DFT-PBE predicts that a neutral oxygen vacancy (V_O) in rhombohedral MgNiO2 (#166) (28 atoms per supercell) has a calculated widest band gap in the vicinity of the Fermi level of 0.539 eV and a calculated HOMO-LUMO gap of 0.000 eV. Measurements on Ga0.75Al0.25As (alloy, F-43m) find a band gap of 1.81 eV (film, 300 K, direct, reflectivity). r²SCAN+rVV10 gives tetragonal ordered Ga0.75Al0.25As (#115) (biaxially strained by +1% in the (001) plane) a calculated widest band gap in the vicinity of the Fermi level of 1.071 eV and a calculated HOMO-LUMO gap of 1.071 eV. DFT-r2SCAN gives bismuth replacing lead (Bi_Pb) (site 3 of 5) in monoclinic ordered PbZr0.6Ti0.4O3 (#8) (1 out of 5) a calculated widest band gap in the vicinity of the Fermi level of 2.533 eV and a calculated HOMO-LUMO gap of 0.000 eV. Experiment gives undoped LiCl (Fm-3m) a band gap of 9.33 eV. DFT-PBE predicts that a neutral Cl vacancy in LiCl (Immm) (under +1.5% of biaxial strain in the (110) plane, 54-atom cell) has a calculated widest band gap in the vicinity of the Fermi level of 3.925 eV and a calculated HOMO-LUMO gap of 0.830 eV.